Calculations on a shorted capacitor of polar (Pca21) Hf0.5Zr0.5O2 (001) between Ti-ended TiN(111) electrodes (8 cation planes thick, ordered alloy, rock-salt TiN strained to fit the film, abrupt single-domain model, polarization counted from cubic fluorite, with Zr in place of all the outermost cations at its top interface, at the top electrode) with RPBE on r2SCAN+rVV10 geometries (remark: the same calculation in r2SCAN+rVV10 missed its lab check; electrons in the film probably pin an interface's barrier; includes any change in the interface's bonding) yield a change in electron Schottky barrier height on polarization reversal (P away from minus toward the electrode) of 0.56 eV.
Calculations on the reaction SiH2I2* → SiHI2* + H* on Si-terminated IrSi(011) (axes b < a < c) precovered with 8.9 Cl per nm² (slab area 1.57 × 10⁻¹⁴ cm² per cell) with rev-vdW-DF2 (remark: this method missed its lab check on clean surfaces' barriers; it may split as it lands; only an estimate, as no saddle converged) yield an energy barrier for the surface reaction from the adsorbed initial state of 0.91 eV.